First-principles data

## otherwise clean AlN(10-10), reaction Al(CH3)3(g) + NH2* → NH(Al(CH3)2)* + CH4(g) (exchange with a surface group; the two bonds swap partners) at a surface Al atom, a neighbouring N bears H, 1.23 nm² cell
RPBE//r2SCAN+rVV10 results
remark: not checked against measurements
pre-reaction adsorption energy, negative when bound: -1.15 eV
energy of reaction between isolated reactants and isolated products: -1.75 eV
reaction energy from separated reactants to adsorbed products, before desorption: -1.61 eV
desorption energy of the gaseous product: -0.14 eV

## alpha-quartz SiO2, interstitial Ir atom (Ir_i), charge 0, spin 1/2, about C1 symmetry, nucleus: Si with 4 O at 1.61 to 1.63 Å, 2.67 Å from the atom with the most spin
r2SCAN on HSE06 geometries results
spin density integrated over the atom's Voronoi cell: 0.000 electrons